Calculated properties

## Zr₆RuIr₅ [P2/m], iridium-193 Mössbauer spectra
r²SCAN results
site-averaged isomer shift δ_IS (rel. to Ir metal): 1.41 mm/s

## MgIr₃B [P6̄2m], iridium-193 Mössbauer spectra
r²SCAN results
site-averaged isomer shift δ_IS (rel. to Ir metal): 0.11 mm/s